DFT results

crystal; system; theory; remark; mean length of the stretching bonds [Å]; Cartesian force constant between the bond's two atoms (along the bond) [eV/Å²]; share of the named motion in the band [%]
OH-terminated α-cristobalite SiO2(101) with 4.9 single Si-OH groups per nm²; band of the symmetric N-C stretch of CH3 bonded to N (3 modes per cell) at the reacting site after the step La-O-H* + Hf(NMe2)4 → La-O-Hf(NMe2)3* + HNMe2 (earlier: LaCp3 binds at O-H and loses Cp as CpH, then H2O replaces the grafted group's Cp with OH, releasing CpH (twice)), 1.6 nm² supercell; r2SCAN+rVV10; "other bonds also changed, which the equation doesn't show; the product may have lower forms"; 1.452; 20.2; 75